Calculations on sulfur replacing nitrogen (site 3 of 3) in orthorhombic BaSi6N8 (Imm2) (substituted fraction x = 1/16) with DFT (PBE) (remark: doubtful) yield a substitution energy of 2.69 eV.
Calculations on silicon replacing gallium in tetragonal Th2GaH4 (I4/mcm) (substituted fraction x = 1/6) with DFT (PBEsol) yield a substitution energy of -0.24 eV.
Calculations on bromine replacing tellurium (next to 3 V) in trigonal WVS2Te2 (P3m1) (substituted fraction x = 1/8) with WC (remark: doubtful: it includes the strain energy of another functional's geometry) yield a substitution energy of -0.90 eV.
Calculations on Al substituting for Zn in ZnZrO3 (R3c) (1 in 8) with SevenNet-0+D3(BJ) (machine-learned potential) yield a substitution energy of -3.13 eV.
Calculations on bismuth replacing indium in fluorite-type PtIn2 (substituted fraction x = 1/16) with PW91 (remark: doubtful: it includes the strain energy of another functional's geometry) yield a substitution energy of 0.47 eV.
Calculations on aluminum replacing germanium (next to 2 Ge, 2 Ni and 4 Pd) in monoclinic PdNiGeSi (Pm) (substituted fraction x = 1/8) with DFT (PBEsol) yield a substitution energy of -0.53 eV.
With DFT (PBEsol), we obtain for aluminum replacing gallium (site 1 of 2) in D022 TaGa3 (substituted fraction x = 1/27) a substitution energy of 0.03 eV.
Calculations on nitrogen replacing oxygen (next to 1 Ti) in monoclinic ordered Hf0.5Ti0.5O2 (P21/m) (substituted fraction x = 1/32) with DFT (PBEsol) yield a substitution energy of 5.11 eV.
With r2SCAN meta-GGA, we obtain for P substituting for Si (site 1 of 3) in GeSi3 (P-6m2) (1 in 24) a substitution energy of 0.28 eV.
With PET-OMat-S (machine-learned potential), we obtain for N substituting for C (site 5 of 5) in SnSi4C5 (Cm) (1 in 15) a substitution energy of -1.02 eV.
Calculations on arsenic replacing selenium in trigonal PbSnSSe (P3m1) (substituted fraction x = 1/9) with rev-vdW-DF2 yield a substitution energy of 1.08 eV.
With DFT-LDA, we obtain for Bi substituting for Sb (next to 3 Co and 1 Ni) in Mn2CoNiSb2 (R3m) (1 in 8) (remark: doubtful: it includes the strain energy of another functional's geometry) a substitution energy of 0.99 eV.
With DFT-LDA, we obtain for silver replacing ruthenium in cubic TiNbRu2 (Fm-3m) (substituted fraction x = 1/16) (remark: doubtful: it includes the strain energy of another functional's geometry) a substitution energy of 1.62 eV.
With DFT (PBE), we obtain for lutetium replacing hafnium in CdI2-type hafnium diselenide (substituted fraction x = 1/9) (remark: doubtful: it includes the strain energy of another functional's geometry) a substitution energy of 0.08 eV.
With DFT (PBEsol), we obtain for sulfur replacing nitrogen (next to 1 Ge and 3 Si) in orthorhombic GeSi2N4 (Imma) (substituted fraction x = 1/16) a substitution energy of 3.45 eV.
Calculations on fluorine replacing oxygen in rhombohedral OICl (R-3) (substituted fraction x = 1/12) with PW91 (remark: doubtful: it includes the strain energy of another functional's geometry) yield a substitution energy of -0.91 eV.